At the LAK on r²SCAN geometries level, an O atom (bonded to 2 In and 2 Zn; 2.78 Å from the defect) at interstitial H (charge +1; as a hydroxyl; nearest metals Zn at 2.2 Å, In at 2.5 Å, In at 2.6 Å, Ga at 2.6 Å and In at 2.7 Å) in amorphous InGaZnO4 (a-InGaZnO4) (remark: such values missed their lab check; a learned potential made the glass) shows a quadrupole coupling C_Q of ¹⁷O of -3.29 MHz.

According to HSE06 on r²SCAN geometries, an O atom (bonded to 2 Ga and 2 Zn; to 2 Ga and 1 Zn without the defect; 2.82 Å from the defect) at an O vacancy (charge +2; the missing O was bonded to 2 Ga and 2 Zn; nearest metals Ga at 1.8 Å, Zn at 2.3 Å, Zn at 2.6 Å, Ga at 2.6 Å and Zn at 3.0 Å) in a-Ga-Zn-O (cation ratio Ga:Zn = 2:1) (remark: such values missed their lab check; a learned potential made the glass; includes a lasting rearrangement of the glass) has a quadrupole coupling C_Q of ¹⁷O of -3.04 MHz.

According to LAK on r²SCAN geometries, an O atom (bonded to 4 In; 3.00 Å from the defect) at an O vacancy (charge 0; the missing O was bonded to 3 In; nearest metals In at 1.4 Å, In at 2.1 Å, In at 2.2 Å, In at 3.2 Å and In at 3.6 Å) in amorphous In-Ga-Zn oxide (In:Ga:Zn = 10:1:1) (remark: such values missed their lab check; a learned potential made the glass) has a quadrupole coupling C_Q of ¹⁷O of -1.27 MHz.

According to HSE06 on r²SCAN geometries, an O atom (bonded to 3 In; 3.09 Å from the defect) at interstitial H (charge +1; as a hydroxyl; nearest metals In at 2.6 Å, In at 2.6 Å, In at 2.9 Å, In at 3.0 Å and In at 3.2 Å) in amorphous In2O3 (a-In2O3) (remark: such values missed their lab check; a learned potential made the glass) has a quadrupole coupling C_Q of ¹⁷O of -2.60 MHz.

At the HSE06 on r²SCAN geometries level, an O atom (bonded to 3 In and 1 Zn; 2.71 Å from the defect) at an O vacancy holding one H (charge +1; as H on metal; the missing O was bonded to 2 In and 2 Zn; nearest metals Zn at 1.8 Å, In at 2.1 Å, In at 2.5 Å, Zn at 2.6 Å and In at 3.1 Å) in amorphous In-Ga-Zn oxide (In:Ga:Zn = 3:1:2) (remark: such values missed their lab check; a learned potential made the glass) shows a quadrupole coupling C_Q of ¹⁷O of -2.57 MHz.

At the HSE06 on r²SCAN geometries level, an O atom (bonded to 3 In and 1 Zn at 1.96 to 2.59 Å) in a-In-Zn-O (cation ratio In:Zn = 1:1) (defect-free, quenched sample 2) (remark: such values missed their lab check; a learned potential made the glass; the sign means little, as η is near 1) shows a quadrupole coupling C_Q of ¹⁷O of -2.63 MHz.

According to LAK on r²SCAN geometries, an O atom (bonded to 4 Zn at 1.94 to 2.36 Å) in a-In-Zn-O (cation ratio In:Zn = 1:5) (defect-free, quenched sample 1) (remark: such values missed their lab check; a learned potential made the glass) has a quadrupole coupling C_Q of ¹⁷O of -2.36 MHz.

At the r²SCAN level, an O atom (of a hydroxyl; neighbours Zn at 1.94 Å (which has 4 O), In at 2.06 Å (3 O); H at 1.015 Å; 1.01 Å from the defect) at interstitial H (charge -1; as a hydroxyl; nearest metals Zn at 2.2 Å, Zn at 2.3 Å, In at 2.5 Å, Zn at 2.7 Å and Zn at 2.9 Å) in amorphous indium gallium zinc oxide with an atomic ratio of In:Ga:Zn = 1:1:4 (remark: such values missed their lab check; a learned potential made the glass; metals trap two of the electrons, and in HSE06 such forms are almost never as stable as charge +1; includes a lasting rearrangement of the glass) shows a quadrupole coupling C_Q of ¹⁷O of 4.90 MHz and a field-gradient asymmetry η of 0.29.

According to r²SCAN, an O atom (bonded to 1 In and 3 Zn; to 2 In and 3 Zn without the defect; 3.56 Å from the defect) at interstitial H (charge -1; as a hydroxyl; nearest metals In at 2.3 Å, Zn at 2.4 Å, Zn at 2.6 Å, In at 2.7 Å and Zn at 2.7 Å) in amorphous In-Zn oxide (In:Zn = 1:3) (remark: such values missed their lab check; a learned potential made the glass; it may ionize in a larger cell; metals trap two of the electrons, and in HSE06 such forms are almost never as stable as charge +1) has a quadrupole coupling C_Q of ¹⁷O of 0.99 MHz and a field-gradient asymmetry η of 0.45.

According to r²SCAN, an O atom (bonded to 1 In, 2 Ga and 1 Zn; to 1 In, 1 Ga and 1 Zn without the defect; 3.65 Å from the defect) at an O vacancy (charge +2; the missing O was bonded to 3 Ga; nearest metals Ga at 1.7 Å, Ga at 1.9 Å, Zn at 3.1 Å, Zn at 3.3 Å and Ga at 3.4 Å) in amorphous indium gallium zinc oxide with an atomic ratio of In:Ga:Zn = 1:3:2 (remark: such values missed their lab check; a learned potential made the glass; includes a lasting rearrangement of the glass) has a quadrupole coupling C_Q of ¹⁷O of 4.31 MHz and a field-gradient asymmetry η of 0.43.

At the LAK on r²SCAN geometries level, an O atom (bonded to 3 In; 2.70 Å from the defect) at an O vacancy holding one H (charge +1; as H on metal; the missing O was bonded to 4 In; nearest metals In at 2.1 Å, In at 2.2 Å, In at 2.6 Å, In at 3.0 Å and In at 3.5 Å) in amorphous In-Zn oxide (In:Zn = 2:1) (remark: such values missed their lab check; a learned potential made the glass) shows a quadrupole coupling C_Q of ¹⁷O of 4.09 MHz.

According to r²SCAN, an O atom (bonded to 2 In and 2 Zn; to 1 In and 2 Zn without the defect; 3.56 Å from the defect) at an O vacancy holding one H (charge -1; as H on metal; the missing O was bonded to 1 In, 1 Ga and 2 Zn; nearest metals Zn at 2.0 Å, Ga at 2.0 Å, In at 2.1 Å, Zn at 2.3 Å and Zn at 3.4 Å) in amorphous indium gallium zinc oxide with an atomic ratio of In:Ga:Zn = 1:1:2 (remark: such values missed their lab check; a learned potential made the glass; it may ionize in a larger cell; metals trap two of the electrons, and in HSE06 such forms are almost never as stable as charge +1) has a quadrupole coupling C_Q of ¹⁷O of 2.24 MHz and a field-gradient asymmetry η of 0.86.